Calculated properties

KCdBiCl<sub>6</sub> [P312, #149], (11-20) facet, 13.8 Å slab by r2SCAN+SOC (remark: doubtful: it includes the strain energy of another functional's geometry) -> surface energy 0.20 J/m²